Simulation summary

| Formula | Symmetry | Case | Method | Remark | Substitutional energy [eV] |
|---|---|---|---|---|---|
| Sr3ZnPtO6 | R-3c, #167 | Sb_{Pt} defect, 1 out of 4 | MACE-MPA-0 (machine-learned potential) | - | -2.8 |
| ScNbC2 | P63/mmc | W substituting for Sc, 1 in 8 | DFT (r2SCAN) | - | 0.8 |
| HgZn3Se3Te | P3m1, #156 | S_{Te} defect, 1 out of 4 | MACE-MPA-0 (machine-learned potential) | - | -0.5 |
| SrPtIn | P31m, #157 | Sn_{In} defect, 1 out of 9 | r2SCAN+SOC | doubtful: it includes the strain energy of another functional's geometry | -0.1 |
| Fe2CoGe | F-43m | Bi substituting for Co, 1 in 8 | DFT (PBEsol) | doubtful | 5.1 |
| ScAgTiS4 | Imma | Ga substituting for Ti, 1 in 4 | DFT (r2SCAN) | - | 3.5 |
| Co3Si | P63/mmc, #194 | Pb_{Co} defect, 1 out of 18 | DFT (PBEsol) | - | 3.8 |
| RbLi2SbBr6 | R-3, #148 | Cd_{Sb} defect, 1 out of 4 | MACE-MPA-0 (machine-learned potential) | - | -0.3 |